* cubic tantalum carbide (#225): RPBE on rescaled r2SCAN geometries (remark: not checked against measurements) bulk ballistic conductance per area at 300 K (along [111]) 1.12 ×10¹⁵ S/m²
* cubic purple plague (#225): r2SCAN (remark: not checked against measurements) bulk ballistic conductance per area at 300 K (along [10-1]) 0.712 ×10¹⁵ S/m²
* orthorhombic Al1 Cu3 (#59), cell chosen so that a < b: PBEsol on rescaled r2SCAN geometries (remark: not checked against measurements) bulk ballistic conductance per area at 300 K (along [100]) 1.06 ×10¹⁵ S/m²